Calculated properties

| Formula | Symmetry | Functional | Remark | Lowest q = 0 optical phonon frequency ν_opt (minus sign if imaginary) [cm⁻¹] |
|---|---|---|---|---|
| hexagonal PtTe2Ti6 | P-62m, no. 189 | PBEsol | - | 88.38 |
| hexagonal AlGeN2Ti4 | P-6m2, no. 187 | PET-OMat-S (machine-learned potential) | - | 101.8 |
| rhombohedral CN3Nb2Zr2 | R3m, no. 160 | PBEsol | - | 124.4 |
| hexagonal CoNb2Ni3 | P6_3/mmc, no. 194 | r2SCAN | doubtful | 57.05 |
| tetragonal C2N3Zr5 | I4/mmm, no. 139 | MACE-MPA-0 (machine-learned potential) | - | 111.0 |
| monoclinic Se5TeY5 | C2/m, no. 12 | PBEsol | - | 58.21 |
| triclinic Re2STe3 | P-1, no. 2 | rVV10 | - | 88.93 |
| TaAu5 | P-62m | PBEsol | - | 52.72 |
| Y5TiN6 | C2/m | PET-MAD-S 1.6 (machine-learned potential) | - | -95.81 |
| trigonal Al2As2BP | P3m1, no. 156 | PET-OMat-S (machine-learned potential) | - | 64.44 |
| monoclinic RuSeSn | P2_1/c, no. 14 | PET-OMAD-S (machine-learned potential) | - | 70.30 |
| orthorhombic GeInLa2 | Amm2, no. 38 | PBEsol | - | 76.47 |
| Hf2FeIn | P4/mmm | PBEsol | - | 56.97 |
| monoclinic Ba8Ga2Zn | C2/m, no. 12 | r2SCAN | - | 29.42 |
| tetragonal Ga2Rh2Sr | P4/nmm, no. 129 | MACE-MPA-0 (machine-learned potential) | - | 54.22 |
| monoclinic CuS4SrTa | P2_1/m, no. 11 | PBEsol | - | -34.22 |
| RbHgBiBr6 | P312 | PBEsol | - | 18.49 |
| orthorhombic Ga4ScZr | Imm2, no. 44 | PET-OMAD-S (machine-learned potential) | - | 94.49 |
| cubic Ag2CuMg | Fm-3m, no. 225 | PBEsol | - | 110.7 |
| orthorhombic CoMgZr | Cmcm, no. 63 | EAM (force field) | doubtful: it relaxed to a cell whose proportions differ from the given one's by over 8% | 96.18 |
| Pt2Pd7 | P-62m | PET-OMAD-S (machine-learned potential) | - | 19.79 |
| monoclinic AuBaSbTe3 | P2_1/m, no. 11 | PET-MAD-S 1.6+D3(BJ) (machine-learned potential) | - | 21.38 |
| VW3CN3 | P3m1 | PET-MAD-S 1.6 (machine-learned potential) | - | 74.91 |
| MnFe2Co2 | Fmmm | MACE-MPA-0 (machine-learned potential) | - | 31.81 |